Task: estimate the PBEsol result for a (112̄0)-oriented surface of MgPb₂SSe₂ [#156] (6.1 Å slab).
Answer: E_surf 0.56 J/m2

Task: estimate the PET-OMat-S+D3(BJ) (machine-learned potential) result for Cs2Li3Br5 [C2/m].
Answer: V/N 30.3 Å³ per atom

Q: What does PBEsol give for the (11-20) surface of Ti2PtCuAl2 [P-6m2] (4.3 Å film)?
A: The workfunction is 4.74 eV.

Task: estimate the r²SCAN result for a (010)-oriented surface of La₂I₅ [#11] (8.6 Å slab).
Answer: ionisation energy 3.65 eV

Task: estimate the PET-MAD-S 1.6 (machine-learned potential) result for TiTaSi [#129].
Answer: wavenumber of the lowest-lying optical phonon at the Brillouin zone centre (negative if imaginary) 90.23 cm⁻¹

Task: estimate the r²SCAN result for LaZrN₂ [#166].
Answer: a 3.384 Å and length of lattice vector c 17.69 Å

Q: What does DSH give for a Se-for-S substitution (Se_S) (site 1 of 3) in ordered GaTe₀.₂₅S₀.₇₅ [#8] (substitution level 1/12)?
A: The theoretical largest eigenvalue gap in the neighborhood of the Fermi level is 2.372 eV and the theoretical ε(lowest unoccupied) − ε(highest occupied) is 2.372 eV.

Task: estimate the OFR2 result for a neutral Mo-on-Ta antisite defect (Mo_Ta) in TaNbMoRh [#216] (supercell size: 32 atoms, reference: pure elements) (remark: doubtful: it includes the strain energy of another functional's geometry).
Answer: formation energy 0.94 eV